First-principles data

r²SCAN with spin–orbit coupling predicts that scheelite-type Mo₂BiLiO₈ (No. 82) has a SOC-induced valence-band spin splitting of 13 meV and a spin-splitting energy ΔE (CB) of 220 meV.

r²SCAN with spin–orbit coupling gives KICl₄ (No. 140) a SOC-induced valence-band spin splitting of 0.00 meV, a coefficient α of the SOC-induced valence-band spin splitting of 0.00 eV Å, a spin-splitting energy ΔE (CB) of 0.00 meV and a conduction-band spin-splitting coefficient α of 0.00 eV Å.

r²SCAN with spin–orbit coupling predicts that Al₁₁O₁₅N (No. 1) has a SOC-induced valence-band spin splitting of 0.00 meV and a spin-splitting energy ΔE (CB) of 0.00 meV.

r²SCAN with spin–orbit coupling gives CuK₂CsS₂ (No. 58) a SOC-induced valence-band spin splitting of 0.00 meV, a coefficient α of the SOC-induced valence-band spin splitting of 0.00 eV Å, a spin-splitting energy ΔE (CB) of 0.00 meV and a conduction-band spin-splitting coefficient α of 0.00 eV Å.

r²SCAN with spin–orbit coupling gives Ba2Ca(HPO4)2(H2PO4)2 (P21/c) a SOC-induced valence-band spin splitting of 0.00 meV, a coefficient α of the SOC-induced valence-band spin splitting of 0.00 eV Å, a spin-splitting energy ΔE (CB) of 0.00 meV and a conduction-band spin-splitting coefficient α of 0.00 eV Å.

r²SCAN with spin–orbit coupling gives ThI₂Cl₂ (No. 12) a SOC-induced valence-band spin splitting of 0.00 meV, a coefficient α of the SOC-induced valence-band spin splitting of 0.00 eV Å, a spin-splitting energy ΔE (CB) of 0.00 meV and a conduction-band spin-splitting coefficient α of 0.00 eV Å.

r²SCAN with spin–orbit coupling gives Ba₅As₂O₂ (No. 46) a SOC-induced valence-band spin splitting of 83 meV, a coefficient α of the SOC-induced valence-band spin splitting of 0.93 eV Å, a spin-splitting energy ΔE (CB) of 0.00 meV and a conduction-band spin-splitting coefficient α of 0.08 eV Å.

r²SCAN with spin–orbit coupling gives PdCu₂Cl₄ (No. 87) a SOC-induced valence-band spin splitting of 0.00 meV, a coefficient α of the SOC-induced valence-band spin splitting of 0.00 eV Å, a spin-splitting energy ΔE (CB) of 0.00 meV and a conduction-band spin-splitting coefficient α of 0.00 eV Å.

r²SCAN with spin–orbit coupling predicts that BaMgBiF (P4/nmm) has a SOC-induced valence-band spin splitting of 0.00 meV, a coefficient α of the SOC-induced valence-band spin splitting of 0.00 eV Å, a spin-splitting energy ΔE (CB) of 0.00 meV and a conduction-band spin-splitting coefficient α of 0.00 eV Å.

r²SCAN with spin–orbit coupling gives Ca2ZrTiN4 (P2/m) a SOC-induced valence-band spin splitting of 0.00 meV, a coefficient α of the SOC-induced valence-band spin splitting of 0.00 eV Å, a spin-splitting energy ΔE (CB) of 0.00 meV and a conduction-band spin-splitting coefficient α of 0.00 eV Å.

r²SCAN with spin–orbit coupling predicts that TiBaSiO₅ (No. 15) has a SOC-induced valence-band spin splitting of 0.00 meV, a coefficient α of the SOC-induced valence-band spin splitting of 0.00 eV Å, a spin-splitting energy ΔE (CB) of 0.00 meV and a conduction-band spin-splitting coefficient α of 0.00 eV Å.

r²SCAN with spin–orbit coupling gives Na2InAsTe4 (P2/m) a SOC-induced valence-band spin splitting of 0.00 meV, a coefficient α of the SOC-induced valence-band spin splitting of 0.00 eV Å, a spin-splitting energy ΔE (CB) of 0.00 meV and a conduction-band spin-splitting coefficient α of 0.00 eV Å.